First-principles data

crystal  system  theory  remark  minimum bond length from adsorbed-species fluorine to surface molybdenum [angstrom]  F–H bond distance in the adsorbate [angstrom]
HF adsorbed on the Mo(110) surface precovered with 10.7 × 10^14 F atoms/cm²  lateral cell area: 1.12 nm²  rev-vdW-DF2  an adsorbed state may be short-lived; the layer has a lower arrangement that the search missed  2.28  1.00